Sc$_{6}$Pd$_{5}$Au [Cmmm] was studied in r²SCAN, where its 450 nm reflectance equals 21 %, its 550 nm reflectance equals 40 %, its 633 nm reflectance equals 59 % and its 650 nm reflectance equals 62 %.
Nb2Ga5 [P4/mbm] was studied in r²SCAN, where its CIE 1976 lightness equals 78, its colour parameter a* equals 2, its b* coordinate in CIELAB colour space equals 2 and its CIE 1976 a,b chroma equals 2.